Simulation summary

RPBE//r²SCAN+rVV10 gives the reaction 1/2 H2(g) → H(surface) on 4H-SiC(000$\bar{1}$) with one H on each top C atom, after adsorbing 2.0 H per nm² (surface area of 0.98 nm² per cell) (remark: r2SCAN+rVV10 missed its lab check on metals; a rebuilt layer, which a real surface needn't reach; on the hexagonally stacked one of this polytype's two terraces) an avg. reaction energy, zero to current coverage of 0.39 eV.